Simulation summary

When C on Si's site near the interface of Al2O3 on 4H-SiC(0001) (0.6 Å into the 4H-SiC from interface 2, the C face, (000-1), of 4H-SiC against Al2O3, at a site bonded to 4 C) is calculated with HSE (remark: one site in one model; this method missed its lab check), the isotropic C-13 hyperfine coupling of the atom with the most spin (charge state -1) is 111.8 MHz.